Q: What does HISS give for interstitial O near SiO2 on the (0001)/(000-1) faces of 4H-SiC, model 3 (2.8 Å deep in amorphous SiO2, counted from interface 1 (Si face (0001) of 4H-SiC), coordinated by 2 Si at charge 0, by 2 Si at charge -2) (remark: one site in one model; the defect moves or rebonds away from this site; the same calculation in HSE06 missed its lab check)?
A: The transition level above valence band of 4H-SiC (0/-1) is 1.65 eV.